Computed values

1. 3C-SiC (F-43m), B on Si's site next to interstitial H: HSE06 (remark: shallow levels aren't counted) equilibrium charge state over the whole gap 0 e